According to PBEsol, La4 O1 Sc2 (I4/mmm) (remark: doubtful: the cell is unstable against strain in DFT) has a C11 of 77.98 GPa, a C12 of 26.56 GPa, a C13 of 16.88 GPa, a C33 of 55.65 GPa and a C44 of -43.44 GPa.

According to PET-OMat-S (machine-learned potential), Bi1 Cu2 In1 Ni2 (P-6m2) has a C11 of -91.17 GPa, a C12 of 351.1 GPa, a C13 of 60.16 GPa, a C33 of 166.8 GPa and a C44 of 11.32 GPa.

According to PBEsol, Ni3 Si1 (Fm-3m) (remark: doubtful: the cell is unstable against strain in DFT) has a C11 of 215.8 GPa, a C12 of 243.0 GPa and a C44 of 127.4 GPa.

According to PBEsol, face-centered cubic W (remark: doubtful: the cell is unstable against strain in DFT) has a C11 of 89.00 GPa, a C12 of 408.4 GPa and a C44 of -127.3 GPa.

According to PET-OMat-S (machine-learned potential), Al5 B2 In1 N8 (P3m1) has a C11 of 228.6 GPa, a C12 of 229.8 GPa, a C13 of 98.44 GPa, a C33 of 459.9 GPa and a C44 of 86.02 GPa.

At the MACE-MPA-0 (machine-learned potential) level, C2 La1 (Fm-3m) shows a C11 of 34.30 GPa, a C12 of 63.34 GPa and a C44 of -176.8 GPa.

At the SevenNet-l3i5 (machine-learned potential) level, Mo1 Pd3 Si2 (P4/mmm) shows a C11 of 194.4 GPa, a C12 of 147.8 GPa, a C13 of 163.2 GPa, a C33 of 187.2 GPa and a C44 of -35.75 GPa.

According to PET-OMat-S (machine-learned potential), Co1 Cu1 (P-3m1) has a C11 of 287.0 GPa, a C12 of 118.7 GPa, a C13 of 82.54 GPa, a C33 of 350.7 GPa and a C44 of 33.87 GPa.

According to MACE-MPA-0 (machine-learned potential), Ba1 Hf1 O6 Sr1 V1 (F-43m) has a C11 of 162.8 GPa, a C12 of 165.6 GPa and a C44 of 82.21 GPa.

At the r²SCAN+D3(BJ) level, Sc1 Se3 Si1 (P-31m) (with the lattice vectors of ScSiTe3) shows a C11 of 63.38 GPa, a C12 of 8.43 GPa, a C13 of -4.68 GPa, a C33 of -0.77 GPa and a C44 of 4.18 GPa.

At the EAM (force field) level, Ag1 Al2 Cu3 Pt2 (R3m) shows a C11 of 132.5 GPa, a C12 of 78.12 GPa, a C13 of 47.95 GPa, a C33 of 137.5 GPa and a C44 of 4.23 GPa.

At the SevenNet-l3i5 (machine-learned potential) level, Co4NiSi5 (P4/m) shows a C11 of 18.42 GPa, a C12 of 362.7 GPa, a C13 of 151.4 GPa, a C33 of 339.9 GPa and a C44 of 49.26 GPa.

At the PET-OMat-S (machine-learned potential) level, HfNb2Cu (P4/mmm) (on the lattice of HfZr2Cu) shows a C11 of 134.9 GPa, a C12 of 56.62 GPa, a C13 of 100.0 GPa, a C33 of 102.2 GPa and a C44 of 59.58 GPa.

According to MACE-MPA-0 (machine-learned potential), Ge3 H3 O6 Y1 (R3m) has a C11 of 43.77 GPa, a C12 of 41.81 GPa, a C13 of 9.46 GPa, a C33 of 30.45 GPa and a C44 of 3.77 GPa.

According to SevenNet-0 (machine-learned potential), Nb5Cr4 (I4/mmm) has a C11 of 210.7 GPa, a C12 of 181.1 GPa, a C13 of 185.4 GPa, a C33 of 275.2 GPa and a C44 of 1.01 GPa.

According to SevenNet-0 (machine-learned potential), Ir1 O4 Pb2 (P4/mmm) has a C11 of 100.3 GPa, a C12 of 21.96 GPa, a C13 of 23.91 GPa, a C33 of 95.42 GPa, a C44 of 12.95 GPa and a Γ-point frequency of the computational cell's topmost phonon branch of 641.1 cm⁻¹.

At the SevenNet-0 (machine-learned potential) level, Au1 F6 Ru1 (P-31c) shows a C11 of 29.37 GPa, a C12 of 18.56 GPa, a C13 of 17.56 GPa, a C33 of 30.50 GPa and a C44 of -0.51 GPa.

According to MACE-MPA-0 (machine-learned potential), Ag1 Cu2 Ni3 Sn2 (R3m) has a C11 of 202.8 GPa, a C12 of 103.3 GPa, a C13 of 77.77 GPa, a C33 of 207.0 GPa and a C44 of 14.28 GPa.

At the PBEsol level, Cu3LaAs2 (P-3m1) (remark: doubtful: the cell is unstable against strain in DFT) shows a C11 of 199.6 GPa, a C12 of 76.36 GPa, a C13 of 63.72 GPa, a C33 of 170.8 GPa and a C44 of 7.12 GPa.

According to MACE-MPA-0 (machine-learned potential), Ti3VNi4 (P4/mmm) has a C11 of 149.1 GPa, a C12 of 170.8 GPa, a C13 of 131.5 GPa, a C33 of 157.4 GPa and a C44 of 51.48 GPa.

According to PET-MAD-S 1.6 (machine-learned potential), In2 Nb3 Zn1 (P4/mmm) has a C11 of 235.6 GPa, a C12 of 47.58 GPa, a C13 of 90.78 GPa, a C33 of 192.0 GPa and a C44 of 69.53 GPa.

At the MACE-MPA-0 (machine-learned potential) level, Ru2Si3Ge (Pn-3m) shows a C11 of 128.4 GPa, a C12 of 167.0 GPa and a C44 of 20.93 GPa.

According to SevenNet-l3i5 (machine-learned potential), Ni3 Pd1 Pt2 (P3m1) has a C11 of 228.5 GPa, a C12 of 224.9 GPa, a C13 of 107.6 GPa, a C33 of 235.0 GPa and a C44 of -300.0 GPa.

According to PET-OMat-S (machine-learned potential), Rh3 Ru5 (Im-3m) (remark: doubtful: the cell is unstable against strain in DFT) has a C11 of 48.55 GPa, a C12 of 331.9 GPa and a C44 of 156.0 GPa.